First-principles data

Crystal; Space group; Method; Remark; Harmonic average of the effective mass of holes over crystal directions [m_0]
LuGaO3; C2/m; r²SCAN; doubtful; 1.367